First-principles data

Crystal & System & Method & Remark & ETS relative to the gas-phase reactant [eV] \\
\hline
C–O cleavage step CO(a) → C(a) + O(a) on the Ru(10-15) facet precovered by CO at a surface density of 8.9 per nm² & periodic surface cell of 1.35 square nanometres & RPBE//rev-vdW-DF2 & the layer rearranges into a higher form than its reference, and a lower one may exist; the search may have missed a lower arrangement of the layer; any barrier to entering the layer is left out & 0.60 \\